First-principles data

## monoclinic Zn2Au2MgBa (C2/m), neutral interstitial O atom, 24-atom cell, from the pure elements
MS-B86bl results
remark: doubtful: it includes the strain energy of another functional's geometry
E_form: -2.87 eV

## SnPd5Se2, neutral Se vacancy in a sheet, 32-atom cell, from the pure elements
PBEsol results
remark: doubtful
E_form: 1.70 eV